BaBiSe3 (space group Imma); HSE06; lowest optical phonon at the zone centre (negative if imaginary): -80.04 cm⁻¹
InAlSb2 (space group P3m1), +4.5% (11-20) biaxial strain; PBEsol; volume: 34 Å³ per atom